Computed values

* diamond cubic Si, Ge_{Si}-H_{i} complex, charge 0, spin 1/2, about C3v symmetry, nucleus: Si with 4 Si at 2.36 Å, 4.46 Å from the atom with the most spin, mean of 3 alike: HSE06 (remark: this charge is never the stable one; probably depends on the cell's size; the isotropic part lacks core polarization) isotropic hyperfine interaction with the ²⁹Si nucleus -8.69 MHz, anisotropic ²⁹Si hyperfine constant b (A∥ = a + 2b) -0.26 MHz